Within LDA, the (100) intermetallic CaZrIr$_{2}$Al surface (I$\bar{4}$m2, No. 119) (4.2 Å thin film) (remark: doubtful: it includes the strain energy of another functional's geometry) is found to have a surface energy of 1.73 J/m2.